- GeS4Sc2 in Fd-3m: r²SCAN ρ 3.064 g/cm³, avg. NN distance rNN 2.550 Å, a 10.80 Å, average of the 4 shortest interatomic distances from the S site 2.578 Å
- Al2Cu2HgS5 in Cm: r²SCAN ρ 4.575 g/cm³, avg. NN distance rNN 2.283 Å, a 19.84 Å, b-axis length 3.770 Å, c 5.456 Å, cell angle beta (conventional cell) 105.5 °